DFT results

Mg4Ag3PtSb4 (space group P-43m)
functional: DFT-HSE06
remark: doubtful: it includes the strain energy of another functional's geometry
ΔE_mix vs. F-43m MgPtSb and F-43m MgAgSb: -8.556 meV per atom